Simulation summary

1. lead niobate (PbNb$_2$O$_6$) in C2/c, (100) facet: r²SCAN ionization potential (IP) 5.63 eV
2. Mn$_2$FeSn$_3$ in Cmmm: r²SCAN elastic shear modulus 49 GPa, Young's modulus (Y) 121 GPa
3. In$_8$Ga$_6$AlMoF$_{32}$ in P2/m: r²SCAN cell volume per atom 15.9 A^3/atom
4. Li$_4$Ca$_3$Si$_2$N$_6$ in C2/c: r²SCAN cell volume per atom 11.1 A^3/atom
5. ZnGa$_2$GeAs$_4$ in I$\bar{4}$2m: r²SCAN incompressibility 71 GPa
6. Lu7ThV8O24 in Pm: r²SCAN ρ 8.43 g cm⁻³, decomposition energy ΔE$_d$ (compound minus competing phases) 18 meV per atom, cohesive energy E$_c$ 6.82 eV per atom, density of states at the Fermi level 0.17 per eV per atom
7. KTi₆C₄O₄ in #11, compare: mixture: BEEF-vdW energy of formation ΔE$_f$ at the BEEF-vdW level -1.732 eV per atom, formation energy uncertainty from the BEEF-vdW ensemble 0.166 eV per atom, spread in the energy relative to the mixture of competing phases 11 meV per atom, ensemble probability of stability against decomposition into its competing phases 5 %
8. YNi4Ge in P6222, (10-10) surface: r²SCAN (remark: on the Y3Ni2Ge side of (10−10)) activation barrier E$_a$ for dissociative adsorption of NH$_3$(g) calculated with the r2SCAN functional 0.00 eV
9. MnFeCr$_{10}$N$_{12}$ in P4mm, neutral vacant N site: r²SCAN total magnetic moment difference (cell with one vacancy minus perfect cell) 2.11 Bohr magnetons
10. Ba$_4$Mg$_2$Cd$_2$SbAs$_3$F$_4$ in Cmm2: r²SCAN cell volume per atom 24.0 A^3/atom
11. Th3Co3Sn4 in I-43d: r²SCAN ρ 9.78 g cm⁻³, decomposition energy ΔE$_d$ (compound minus competing phases) 41 meV per atom, cohesive energy E$_c$ 4.90 eV per atom, density of states at the Fermi level 0.84 per eV per atom
12. TlCd3TiTa3O14 in R-3m: a fit to the RPA's screening (on r2SCAN's bands) screening parameter μ 1.39 Å⁻¹
13. Na2PbS2 in C2/c: r²SCAN ion-clamped dielectric constant (r²SCAN) 5.23
14. ScAlW$_3$O$_{12}$ in P2$_1$3: PBEsol elastic shear modulus 25 GPa, Young's modulus (Y) 63 GPa
15. La4Ni2O9 in P42/nnm: r²SCAN ρ 7.14 g cm⁻³, decomposition energy ΔE$_d$ (compound minus competing phases) 91 meV per atom, cohesive energy E$_c$ 6.17 eV per atom
16. BaAgSb in P63/mmc: HSEsol magnetic moment per atom 0.00 Bohr magnetons per atom